DFT results

Crystal & Case & Functional & Remark & Result \\
\hline
N₂H₄* → 2 NH₂* on CH₂CHCH₂-precovered Ir(111) (2.9 CH₂CHCH₂/nm²) & surface cell area 1.03 nm² & RPBE//rev-vdW-DF2 & the layer rearranges into a higher form than its reference, and a lower one may exist; any barrier to entering the layer is left out & TS energy vs. gas-phase reactant 0.54 eV \\
the reaction RuCl2(CO)3* → RuCl(CO)3* + Cl* on Ru(0001) precovered with 3.9 CH3 per nm² & 1.02 nm² cell & rev-vdW-DF2 & this method missed its lab check on clean surfaces' barriers & TS energy vs. gas-phase reactant -4.29 eV; ΔEa,app (covered − clean), with gas-phase reference states 0.51 eV \\
MoO₂I₂* dissociation to MoOI₂* + O* on CO/Mo(110) with 10.7 CO species/nm² & surface cell area 1.12 nm² & r2SCAN+rVV10//rev-vdW-DF2 & the same calculation in rev-vdW-DF2 missed its lab check on clean surfaces' barriers; the saddle has no imaginary mode on a rigid slab & TS energy vs. gas-phase reactant -1.65 eV; ΔEa,app (covered − clean), with gas-phase reference states 4.90 eV \\